Calculated properties

According to DFT-PBE, AlCu (space group P-6m2) has a computed bandgap energy of 0.00 eV. Experiment gives AlCu (body-centered orthorhombic) a band gap of 0 eV (metallic, no gap).
According to rSCAN, Ge2SiC (space group R3m) has a computed bandgap energy of 0.00 eV.
According to PBE0@PBE, a thin (100)-oriented layer of Ga$_{2}$Al$_{3}$As$_{5}$ (about 8 Å thick ({110} on the underlying cubic axes), with P for the outermost As) has a computed bandgap energy of 2.56 eV.
At the HSE06@PBE level, orthorhombic CdCO$_{3}$ (space group Pnma, No. 62) shows a computed bandgap energy of 4.64 eV.
According to PBE+D3(BJ), orthorhombic CsPbBr$_{3}$ (space group Amm2, No. 38) has a computed bandgap energy of 1.86 eV.
At the WC level, the (001) surface of CoNiSi4 (space group C2/m) (6.4 Å film) shows a computed bandgap energy of 0.00 eV.
At the DFT-PBEsol level, the orthorhombic TiB (001) surface (space group Pnma, No. 62) (11.3 Å film) shows a computed bandgap energy of 0.00 eV. Experiment gives bulk TiB (Pnma) a band gap of 0 eV (a metal, no gap).
According to DFT (LDA), the tetragonal MnAuZn$_{2}$ (110) surface (space group P4/mmm, No. 123) (5.9 Å film) has a computed bandgap energy of 0.00 eV.